Q: What does r²SCAN+rVV10 give for a shorted capacitor of tetragonal (P4mm) PbZr0.5Ti0.5O3 (001) between Rh-ended RhAl(001) electrodes (17 cation planes thick, ending in PbO, ordered alloy, CsCl-type RhAl strained to fit the film, abrupt single-domain model, at the interface that the polarization points toward) (remark: not checked against measurements; the electrode is strained by up to 5.2%)?
A: The area-normalised count of contacts from film lead to electrode rhodium is 6.3 per nm², the minimum d(Pb–Rh) across the interface (film Pb, electrode Rh) is 2.57 Å and the average length of interfacial contacts between Pb atoms of the film and Rh atoms of the electrode is 2.57 Å.